DFT results

orthorhombic Sn₂ZnO₃ (Pmn2₁, orthorhombic), 2D sheet, 2-layer-thick film
functional: r2SCAN meta-GGA
EA: 3.15 eV

(100) orthorhombic CdTe surface (Pbca, orthorhombic), 7.8 Å thick
functional: DFT (PBEsol)
EA: 4.41 eV
measured: CdTe (zinc blende, F-43m): electron affinity 4.28 eV (300 K)

Ga₆Te₅Se, 2D sheet
functional: HSE06 hybrid DFT
remark: doubtful
EA: 3.33 eV

BaGeO3 (P212121), (100) surface, 4.6 Å film
functional: HSE12
EA: 1.21 eV

LaVNiP2 (I-4m2), (100) surface, 3.8 Å film
functional: r2SCAN meta-GGA
EA: 3.63 eV

RbAgO2 (Cmcm), (100) surface, 9.3 Å film
functional: r²SCAN+rVV10
EA: 2.78 eV

(010) monoclinic Ca₅ZnO₆ surface (C2/m, monoclinic), 14.9 Å thick
functional: DFT (PBEsol)
EA: 1.33 eV

HfSn2GeO8 (Cmmm), (100) surface, 9.9 Å film
functional: vdW-DF3-opt2
EA: 6.04 eV

SrNiF6 (R-3m), (11-20) surface, 7.1 Å film
functional: HSE06 hybrid DFT
EA: 6.68 eV

Pb4SnSTe4 (Cm), (010) surface, 9.1 Å film
functional: r2SCAN meta-GGA
EA: 3.73 eV

(100) orthorhombic Ag₃PSe₄ surface (Pmn2₁, orthorhombic), 15.7 Å thick
functional: r2SCAN meta-GGA
EA: 4.28 eV

CaAl₂Te₄, (100)-oriented film, around 12 Å in thickness, indices relative to the ordered structure's axes, outermost Te exchanged for Se
functional: HSE06 hybrid DFT
EA: 3.50 eV